compound & symmetry & case & theory & remark & formation energy [eV] \\
\hline
Pd9Cu2Bi & P4/mmm & neutral Pd vacancy (site 3 of 4), 24-atom cell, from the pure elements & PET-OMAD-S (machine-learned potential) & - & 1.39 \\
Y₄Au₅In & P4/mmm & neutral Y antisite on the Au site (next to 6 Au and 8 Y), pure-element reservoirs, 40-atom supercell & GGA-PBEsol & - & 2.63 \\
Cs2PtCl4 & P4/mmm & neutral Cs vacancy, 28-atom cell, from the pure elements & r²SCAN & - & 4.83 \\
MnGa₂S₃Te & P1 & neutral S monovacancy (site 2 of 3), pure-element reservoirs, 35-atom supercell & HSE & doubtful: it includes the strain energy of another functional's geometry & 2.82 \\
elpasolite-type K₂LiFeF₆ & - & neutral interstitial Li, pure-element reservoirs, 30-atom supercell & HSE & doubtful: it includes the strain energy of another functional's geometry & -0.52 \\
HPbSeBr & C2/m & neutral Se antisite on the Pb site, pure-element reservoirs, 24-atom supercell & LDA & doubtful: it includes the strain energy of another functional's geometry & 1.58 \\
TiGaAl & I41/amd & neutral Ti-on-Ga antisite, 24-atom cell, from the pure elements & PET-OMAD-S (machine-learned potential) & - & 0.54 \\
HfTi₄C₅ & R3̄m & neutral C monovacancy (site 3 of 3), pure-element reservoirs, 40-atom supercell & r²SCAN+SOC & doubtful: it includes the strain energy of another functional's geometry & 1.20 \\
SrCa₂YPd & P4/mmm & neutral interstitial Sr, pure-element reservoirs, 30-atom supercell & HSE & doubtful: it includes the strain energy of another functional's geometry & 0.72 \\
LaGaAl₃ & I4mm & neutral La antisite on the Al site (4-fold site), pure-element reservoirs, 45-atom supercell & HSE & doubtful: it includes the strain energy of another functional's geometry & 1.67 \\
Nb5Ir7 & Pmm2 & neutral Nb vacancy (site 1 of 3), 24-atom cell, Ir-rich & MS0 & doubtful: it includes the strain energy of another functional's geometry & 1.79 \\
Hf₂V₃Rh & R3̄m & neutral vanadium antisite on the Rh site, pure-element reservoirs, 24-atom supercell & MS0 & doubtful: it includes the strain energy of another functional's geometry & 2.10 \\
CaZnAsH & R3̄m & neutral interstitial Ca, pure-element reservoirs, 56-atom supercell & r²SCAN+D3(BJ) & - & 2.41 \\
Fe4Co4Ni5 & I4/m & neutral Fe vacancy, 26-atom cell, from the pure elements & vdW-DF2 & doubtful: it includes the strain energy of another functional's geometry & 0.67 \\
CsMnTe₂ & P1̄ & neutral interstitial Li, pure-element reservoirs, 32-atom supercell & GGA-PBEsol & - & -0.49 \\
Ca4AuZn & P4/mmm & neutral Au vacancy, 24-atom cell, from the pure elements & HSE & doubtful: it includes the strain energy of another functional's geometry & 1.72 \\
ScZnGaAl & Pmmm & neutral Sc monovacancy, pure-element reservoirs, 32-atom supercell & MACE-MPA-0 (machine-learned potential) & - & 2.58 \\
PdTe2O5 & C2/c & neutral O vacancy (site 1 of 3), 32-atom cell, from the pure elements & HSE & - & 1.99 \\
HfZrCN & P4mm & neutral Hf monovacancy (next to 4 C and 2 N), pure-element reservoirs, 48-atom supercell & r²SCAN+SOC & doubtful: it includes the strain energy of another functional's geometry & 5.77 \\
AgVF₆ & C2/m & neutral interstitial H, pure-element reservoirs, 32-atom supercell & r²SCAN & doubtful: it includes the strain energy of another functional's geometry & -0.36 \\
ScTiSnN & P6₃mc & neutral N monovacancy, pure-element reservoirs, 32-atom supercell & LDA & doubtful: it includes the strain energy of another functional's geometry & 5.34 \\
Mn₄AlSnC₂ & P6̄m2 & neutral C monovacancy, pure-element reservoirs, 32-atom supercell & r²SCAN & not the ground state & 0.50 \\
Ba₅Bi₂O₂ & P4/mmm & neutral Bi monovacancy (12-fold site), pure-element reservoirs, 36-atom supercell & MACE-MPA-0+D3(BJ) (machine-learned potential) & - & 3.14 \\
BaMnAl₃ & Pm3̄m & neutral Al monovacancy, pure-element reservoirs, 40-atom supercell & r²SCAN & doubtful: the cells may be in different spin or electronic states, so their differences needn't come from the stated change & 1.11 \\